Task: estimate the r²SCAN+rVV10 result for the reaction O-La(C5H5)2* + H2O → O-La(C5H5)(OH)* + CpH (co-reactant's ligand exchange; following O-H* + LaCp3 → O-La(C5H5)2* + CpH; the grafted La is bonded to two O and two OH of the surface) on α-cristobalite SiO2(101) with 4.9 single silanols per nm² (1.63 nm² cell).
Answer: vacuum-aligned highest occupied eigenvalue of the slab in the final state without any gas-phase product -5.72 eV, vacuum-referenced LUMO level of the slab after the step and desorption of any gaseous product -1.46 eV and Δμ<sub>z</sub> per cell (z outward, surface after the step minus surface before, any gaseous product removed) 0.16 e Å